Simulation summary

CdSb2 (space group Pna21) was studied in HSE06 hybrid DFT, where its calculated minimum direct band gap equals 1.181 eV.
AlBi2O4F (space group C2/m) was studied in TASK, where its calculated minimum direct band gap equals 4.639 eV.
Within r²SCAN+rVV10, B2BrI5 (space group Pm) (4 GPa) is found to have a calculated minimum direct band gap of 2.513 eV.
Within HSE06 hybrid DFT, Al3In2N5 (space group I-4m2) (with the lattice vectors of In2Ga3N5) is found to have a calculated minimum direct band gap of 2.000 eV.
Within GW (G0W0@PBE), AuC2N3 (space group Cmcm) (-2.4% biaxial strain in the (001) plane) is found to have a calculated minimum direct band gap of 3.834 eV.
Within r²SCANh, B4PAsSb2 (space group Amm2) is found to have a calculated minimum direct band gap of 1.341 eV.
Within HSE06 hybrid DFT, AuCs2As (space group Cmcm) is found to have a calculated minimum direct band gap of 1.607 eV.
ZnO2 (zinc dioxide) (space group Pa-3) was studied in LDA (VWN), where its calculated minimum direct band gap equals 2.394 eV.
Zn3Cd2S3Te2 (space group R3m) was studied in r2SCAN meta-GGA, where its calculated minimum direct band gap equals 0.181 eV.
CdMgGe2As4 (space group I-4) (uniaxial [100] strain of +2%) was studied in DFT (PBEsol), where its calculated minimum direct band gap equals 0.194 eV.
Al3BAs4 (space group Amm2) (with the lattice vectors of Al3BP4) was studied in HSEsol, where its calculated minimum direct band gap equals 1.326 eV.
Bi2WO6 (bismuth tungsten oxide) (space group Aea2) (uniaxial [010] strain of -0.75%) was studied in r²SCAN+SOC, where its calculated minimum direct band gap equals 2.483 eV.
In7PAs6 (space group R3m) (uniaxial [11-20] strain of +2%) was studied in HISS, where its calculated minimum direct band gap equals 0.798 eV, its strain energy equals 3.113 meV/atom and its uniaxial stress σ (positive in tension) equals 1.807 GPa.
Within AM05, BiSbGeO5 (space group Cm) (+0.8% uniaxial strain along [001]) is found to have a calculated minimum direct band gap of 2.383 eV.
Na2ThP2 (space group P-3m1) (+4.5% uniaxial strain along [0001], other dimensions held) was studied in HSE06 hybrid DFT, where its calculated minimum direct band gap equals 2.220 eV.
VAsO5 (vanadium(V) oxide arsenate) (space group P4/nmm) was studied in evGW0@r²SCAN, where its calculated minimum direct band gap equals 4.732 eV.